DFT results

[DFT (r2SCAN)] hexagonal MoSeTe (space group P-6m2), Vac(Mo)× center (next to 6 Te), 24-atom cell, chemical potentials of the pure elements (remark: doubtful: it includes the strain energy of another functional's geometry): defect formation energy = 3.00 eV
[MS2] rhombohedral MnNiTi2O6 (space group R3), Hf(Ti) center (site 1 of 2), 1/8 substitution (remark: not the ground state; doubtful): computed largest Eg near the Fermi energy = 1.046 eV
[DFT (PBE)] rhombohedral ordered Na0.5Li0.5TaO3 (space group R3), Vac(Li)× center, 40-atom cell, chemical potentials of the pure elements (remark: doubtful: it includes the strain energy of another functional's geometry): defect formation energy = 4.92 eV
[DFT (PBEsol)] (100)-oriented tetragonal SnSi4C3Ge2 surface (space group I-4m2), slab thickness = 5.2 Å: workfunction = 4.86 eV
[DFT (PBEsol)] La2O3 (space group C2/m), neutral O vacancy (4-fold site), under -2.4% of biaxial strain in the (10-10) plane, 30-atom cell: computed largest Eg near the Fermi energy = 3.076 eV, computed ε(lowest unoccupied) − ε(highest occupied) = 0.270 eV [measured: undoped La2O3 (P-3m1): band gap 6.0 eV (approximate)]
[DFT (r2SCAN)] monoclinic ordered Zr0.5Ti0.5SSe (space group Pm) (remark: doubtful: it includes the strain energy of another functional's geometry): ΔHf = -1.50 eV atom⁻¹
[r2SCAN+rVV10] monoclinic TiSnS4 (space group P2/m): DOS near EF (about ±0.4 eV) = 0.134 states/eV per atom
[r2SCAN+rVV10] Mg2SSe (space group P4/mmm), (110) surface, 5.3 Å film: ionization potential = 5.96 eV